Computed values

formula & space group & theory & remark & result \\
\hline
La2CuAlSe5 & Cmc21 & r2SCAN & - & electron mass (along a) 0.50 m_e; electron mass (along c) 1.2 m_e; electron mass (along b) 2.2 m_e \\
Ca10Sb4O3 & I4/mmm & r2SCAN & - & states at Fermi level with spin-orbit coupling 0.36 per eV per atom \\
In2Nb3S6 & R32 & r²SCAN+rVV10 & - & shear modulus 29.5 GPa; Young's modulus 69.9 GPa; Poisson ratio 0.19; density 4.92 g/cm³; hydrostatic bulk modulus 24.4 GPa; universal anisotropy index 3.7 \\
C9H6N2O5 & P-1 & r²SCAN+rVV10 & - & nearest neighbours (H–N) 1.03 Å; nearest neighbours (C–H) 1.08 Å; nearest neighbours (C–O) 1.22 Å; nearest neighbours (C–N) 1.35 Å; nearest neighbours (C–C) 1.39 Å \\
Rb3Tl(SeO4)2 & P-3m1 & r2SCAN & - & energy above hull 19 meV/atom; cohesive energy 3.66 eV/atom; density 4.57 g/cm³; formation energy with spin-orbit coupling -1.354 eV/atom \\
La6GeSb2Te3 & C2/m & r²SCAN+rVV10 & metallic, and in good metals electrons carry most of the heat & bulk over shear modulus 1.79; longitudinal sound speed 4.03 km/s; transverse sound speed 2.28 km/s; mean sound speed 2.54 km/s; Debye temperature 234 K; minimum lattice thermal conductivity 0.46 W/(m K) \\
Ni4Zn5 & I4/mmm & r2SCAN & - & nearest neighbours (Ni–Ni) 2.49 Å; nearest neighbours (Ni–Zn) 2.50 Å \\
Li4Be3(PO4)3I & P-43n & r2SCAN & - & quadrupole coupling size (O) 5.84 MHz; highest NQR line (O) 1.72 MHz; field gradient Vzz (I) 0.00 ×10²¹ V/m² \\
Hf2TiPd2Cu2As4 & Pm & r2SCAN & - & electrons per atom (filled shells, Hf 5d) 3.1; band centre from the Fermi level (filled shells, Hf 5d) -3.36 eV; electrons per atom (filled shells, Ti 3d) 2.9; band centre from the Fermi level (filled shells, Ti 3d) -2.29 eV; electrons per atom (filled shells, Pd 4d) 9.1; band centre from the Fermi level (filled shells, Pd 4d) -3.93 eV \\
Ti5PtSb2 & I4/mcm & r2SCAN & - & log moment slope with log volume 3.36; hydrostatic bulk modulus 133 GPa \\
LiHgPS4 & I-4 & r2SCAN & - & volume 23.6 Å³/atom \\
K3MnCl7 & P4/mbm & r²SCAN+U+rVV10 & - & largest spin moment within a sphere 3.14 μB; best other order less best altermagnet -15 meV per magnetic atom \\